Q: What does HISS give for neutral H in an interstitial position (Hᵢ) in rhombohedral Y₈Si₃Te₃Se (#166) (30-atom cell)?
A: The density of states within about 0.4 eV of the Fermi energy is 0.293 states/eV per atom.

Q: What does r2SCAN+rVV10 give for Na substituting for Ti in D019 Ti3In (P63/mmc) (16.7% Na)?
A: The density of states within about 0.4 eV of the Fermi energy is 1.222 states/eV per atom.

Task: estimate the vdW-DF3-opt2 result for a neutral H interstitial in Cd2HgTe3 (P3m1) (36-atom cell, from the pure elements) (remark: doubtful: it includes the strain energy of another functional's geometry).
Answer: formation energy E_f 1.27 eV

Task: estimate the PET-MAD-S 1.6 (machine-learned potential) result for orthorhombic Au₃In₅Sb (#44).
Answer: E_form -0.24 eV per atom

Q: What does PBEsol give for the (110) surface of tetragonal ordered CoGa₀.₈Al₀.₂ (#123) (6.0 Å film)?
A: The surface formation energy is 1.90 J/m².

Task: estimate the PBEsol result for rhombohedral CsPbAs (#160) (remark: doubtful: it relaxed to a cell whose proportions differ from the given one's by over 8%; without LO-TO splitting).
Answer: maximum zone-center phonon frequency (no LO-TO splitting) 171 1/cm

Task: estimate the HSE06 result for rhombohedral Cs₄ZnAs₂ (#166).
Answer: computed minimum direct band gap 1.531 eV and hole eff. mass (directional harmonic avg.) 1.251 m_e

Task: estimate the HSE06 result for trigonal Sn₂Sb₂Se₅ (#164).
Answer: computed max. energy gap near EF 0.365 eV and computed E_gap (HOMO-LUMO) 0.365 eV

Q: What does r2SCAN-L give for Fe substituting for Mo in Nb3Mo2 (I4/mmm) (1 in 10)?
A: The density of states within about 0.4 eV of the Fermi energy is 0.743 states/eV per atom.

Q: What does PBEsol give for orthorhombic V₃Pt₅ (#38)?
A: The density of states within about 0.4 eV of the Fermi energy is 0.976 states/eV per atom.

Q: What does HSE06+D3 give for a sheet of AgBSe2 (P-1) (1 layer)?
A: The computed bandgap is 2.52 eV.

Task: estimate the BEEF-vdW result for a substitutional Na impurity at the Sr site (NaSr) in tetragonal strontium hafnate (#140) (1 in 6).
Answer: total spin magnetic moment of the cell 0.983 Bohr magnetons and largest single-site spin moment (m_max) 0.077 Bohr magnetons

Q: What does HSE06 give for the (100) surface of B5As3Sb2 (C2) (15.7 Å film)?
A: The valence band maximum below the vacuum level is 5.70 eV.

Task: estimate the LDA result for a substitutional Ru impurity at the Co site (RuCo) in cubic FeCoNiAl (#216) (1 in 8) (remark: doubtful).
Answer: total spin magnetic moment of the cell 31 Bohr magnetons

Task: estimate the r2SCAN result for the (112̄0) surface of hexagonal scandium monoselenide (#187) (5.4 Å film).
Answer: mean distance to the closest neighbouring atom 2.671 angstrom, vertical distance between the film's topmost and bottommost nuclei 4.007 angstrom and separation of the closest pair of atoms 2.622 angstrom

Q: What does r2SCAN give for a neutral Rh vacancy in AgRhF5 (C2/c) (28-atom cell)?
A: The avg. 1NN radial relaxation around the defect (+ outward, − inward) is 0.318 angstrom and the greatest distance moved by any host atom is 0.720 angstrom.